Computed values

## Ba4AlGa3O10 [No. 42]
r²SCAN+rVV10 results
E_f: -2.6 eV per atom

## Y3PS2 [No. 164]
PBEsol results
E_f: -2.0 eV per atom